Within ωB97M-V/SMD//B3LYP-D4 with no outer waters, the aqueous conversion of [Al(C5H8NO4)(OH)(H2O)4]⁺ (octahedral, singlet, ligand bound by 1 carboxyl O, protonated at amine N) to [Al(C5H7NO4)(H2O)3]⁺ (octahedral, singlet, ligand bound by 1 amine N and 2 carboxyl O) (balanced by liquid water; ligand, in any protonation state: L-glutamate) (remark: not checked against measurements) is found to have a ΔG°(25 °C) of -13.8 kJ/mol.
Within ωB97M-V/SMD//B3LYP-D4 with no outer waters, the aqueous conversion of [Pd(NH2OH)(OH)(H2O)2]⁺ (square planar, singlet, ligand bound by 1 amine N, protonated at O on N) to [Pd(NH2O)(H2O)2]⁺ (square planar, singlet, ligand bound by 1 O on N and 1 amine N) (balanced by liquid water; ligand, in any protonation state: hydroxylamine) (remark: not checked against measurements) is found to have a ΔG°(25 °C) of 2.2 kJ/mol.
the aqueous conversion of [RuF4(OH)(H2O)]²⁻ (octahedral, doublet) to [RuF4(OH)]²⁻ (square pyramidal, quartet) (water in the balanced reaction taken as liquid) was studied in ωB97M-V/SMD//B3LYP-D4 with no outer waters (remark: not checked against measurements), where its ΔG°(25 °C) equals 50.9 kJ/mol.
the aqueous conversion of [Ti(C2H7O7P2)(OH)(H2O)3]²⁺ (octahedral, singlet, ligand bound by 2 phosphoryl O, protonated at alcohol O and phosphoryl O ×3) to [Ti(C2H8O7P2)(OH)2(H2O)2]²⁺ (octahedral, singlet, ligand bound by 2 phosphoryl O, protonated at alcohol O and phosphoryl O ×4) (balanced by liquid water; ligand, in any protonation state: 1-hydroxyethane-1,1-diphosphonate) was studied in PBE0-D3(BJ)/SMD//B3LYP-D4 with no outer waters (remark: not checked against measurements), where its ΔG°(25 °C) equals 11.4 kJ/mol.